Simulation summary

With DFT (r2SCAN), we obtain for CuAlSiSe$_{4}$ (space group No. 82) (remark: signs depend on the cell's orientation) a frequency-doubling coefficient d$_{14}$ of -17.9 pm/V and a frequency-doubling coefficient d$_{31}$ of 16.7 pm/V.

Calculations on perovskite LaWN$_{3}$ with DFT (r2SCAN) (remark: signs depend on the cell's orientation) yield a frequency-doubling coefficient d$_{33}$ of 70.3 pm/V, a frequency-doubling coefficient d$_{31}$ of 44.8 pm/V and a frequency-doubling coefficient d$_{22}$ of 19.0 pm/V.

With DFT (r2SCAN), we obtain for LaGa$_{3}$(BO$_{3}$)$_{4}$ (space group No. 155) (remark: signs depend on the cell's orientation) a frequency-doubling coefficient d$_{11}$ of 1.85 pm/V.

With DFT (r2SCAN), we obtain for chalcopyrite BeSnAs$_{2}$ (space group No. 122) (remark: signs depend on the cell's orientation) a frequency-doubling coefficient d$_{14}$ of 45.9 pm/V.